crystal, symmetry, system, functional, calculated gap between the highest occupied and lowest unoccupied levels [eV], cell spin magnetic moment [Bohr magnetons], maximum site-projected spin moment [Bohr magnetons]
GeC₇, "P4̄3m, #215", "neutral interstitial H (Hᵢ), supercell of 64 atoms", HSE06@PBE, 1.636, 1, 0.233